Simulation summary

| crystal | symmetry | functional | resistivity at 300 K of a square wire 8 nm wide in r2SCAN, with any correction for spin-orbit coupling [μΩ cm] | Drude lifetime of the electrons at 300 K in r2SCAN, with any correction for spin-orbit coupling [fs] | phonon-limited resistivity at 77 K by Ziman's formula in r2SCAN, with any correction for spin-orbit coupling [μΩ cm] | plasma energy in r2SCAN, with any correction for spin-orbit coupling [eV] | rise of the phonon-limited resistivity with temperature at 300 K in r2SCAN, with any correction for spin-orbit coupling [% per K] | ratio of the highest to the lowest resistivity by direction |
|---|---|---|---|---|---|---|---|---|
| Ti2NbSi2 | P4/mbm | DFT (r2SCAN) | 33.3 | 20.8 | 1.63 | 3.50 | 0.412 | 1.42 |